clean β-Si3N4 (0001) surface after reconstruction, one impact of a neutral 25 eV N atom, perpendicular impact, aimed 1.78 Å laterally from a N atom lying 0.8 Å beneath the top and 0.46 Å from a Si atom 1.9 Å beneath the top, 0 K slab by r2SCAN+rVV10 on r2SCAN geometries (remark: not checked against measurements; one trajectory, not a mean) → lasting energy change (of the relaxed slab holding the N and whatever left it, at rest, over the untouched slab and the free projectile) -1.31 eV
bare Si(100), with buckled dimers (p(2×2)), one impact of a neutral 25 eV F atom, incident along the normal, on a line that passes 1.79 Å from Si at the top and 0.84 Å from Si 1.4 Å below the top, slab at 0 K by r2SCAN+rVV10 on r2SCAN geometries (remark: not checked against measurements; not converged with the k-mesh; one trajectory, not a mean) → lasting energy change (of the relaxed slab holding the F and whatever left it, at rest, over the untouched slab and the free projectile) -1.71 eV
fluorinated monoclinic HfO2 (-111) with 18.3 fluorine atoms per square nanometre, after 4.6 replacements per square nanometre of an O atom by 2 fluorine atoms, one impact of a neutral 50 eV Ar atom, normal incidence, aimed 0.1 Å from the highest Hf atom, on a line passing 1.35 Å from an F 1.2 Å above the top and 1.67 Å from an F 1.0 Å above the top, slab at 0 K by PBEsol on r2SCAN geometries (remark: not checked against measurements; a longer run might end differently; one trajectory, not a mean) → lasting energy change (of the relaxed slab and whatever left it, at rest, over the untouched slab and the free projectile) 3.21 eV
bare Ge(100), with buckled dimers (p(2×2)), one impact of a neutral 25 eV Ar atom, incident along the normal, on a line that passes 0.78 Å from Ge 3.0 Å below the top and 1.28 Å from Ge 4.4 Å below the top, slab at 0 K by PBEsol on r2SCAN geometries (remark: not checked against measurements; not converged with the k-mesh; one trajectory, not a mean) → lasting energy change (of the relaxed slab and whatever left it, at rest, over the untouched slab and the free projectile) 1.71 eV
bare Cu(111), one impact of a neutral 5 eV O atom, incident along the normal, on a line that passes 0.71 Å from Cu at the top and 1.90 Å from Cu at the top, slab at 0 K by RPBE on r2SCAN geometries (remark: not checked against measurements; one trajectory, not a mean) → lasting energy change (of the relaxed slab holding the O and whatever left it, at rest, over the untouched slab and the free projectile) -3.99 eV
amorphous SiO2 with 1.4 free OH per nm², one impact of a neutral 35 eV Ar atom, incident along the normal, on a line that passes 0.34 Å from O 0.6 Å below the top and 1.46 Å from Si 1.2 Å below the top, slab at 0 K by PBEsol on r2SCAN geometries (remark: not checked against measurements; one trajectory, not a mean; a learned potential made the glass) → lasting energy change (of the relaxed slab holding the Ar and whatever left it, at rest, over the untouched slab and the free projectile) 2.40 eV
pristine TiN(100), one impact of a neutral 25 eV F atom, perpendicular impact, aimed 1.08 Å laterally from a surface N at the very top and 1.12 Å from a Ti atom 0.2 Å beneath the top, 0 K slab by r2SCAN+rVV10 on r2SCAN geometries (remark: not checked against measurements; one trajectory, not a mean) → lasting energy change (of the relaxed slab holding the F and whatever left it, at rest, over the untouched slab and the free projectile) -5.44 eV
GaN(0001) with 0.75 ML Cl (three per four top-layer Ga atoms), one impact of a neutral 15 eV Ar atom, normal incidence, aimed 0.1 Å from the highest atom (Cl), path passing 0.13 Å from Cl 2.1 Å above the top and 0.40 Å from Ga at the top, slab at 0 K by r2SCAN+rVV10 on r2SCAN geometries (remark: not checked against measurements; one trajectory, not a mean; too near zero to tell its sign) → lasting energy change (of the relaxed slab and whatever left it, at rest, over the untouched slab and the free projectile) 0.01 eV